First-principles data

## NiCl adsorbed on the Si-terminated NiSi₂(111) surface pre-covered by 8.7 Cl nm⁻², supercell area of 1.15 nm²
rev-vdW-DF2 results
remark: the surface itself rearranges; the layer rearranges into a higher form than its reference, and a lower one may exist
closest Ni(ads)–Si(surf) contact: 2.16 Å
minimum Ni(ads)-Ni(surf) bond distance: 2.44 Å
closest Cl(ads)–Si(surf) contact: 2.17 Å
d_Ni–Cl of the adsorbed species: 2.45 Å